ZnAuAg₃ (space group #8) | r2SCAN+SOC (remark: doubtful: it includes the strain energy of another functional's geometry) | Au₂Ag₃–Zn₂Ag₃ mixing energy (C2/m endmembers as reference): -21.20 meV/atom